When phosphorus at the Σ5 [001](210) symmetrical tilt grain boundary in fcc iridium (boundary loaded with 1.21 solute atoms per nm²) is calculated with DFT-PBEsol (remark: the same calculation in r2SCAN missed its lab check), the strongest-binding-site segregation energy, relative to the most stable site in bulk Ir (negative if bound) is -2.13 eV.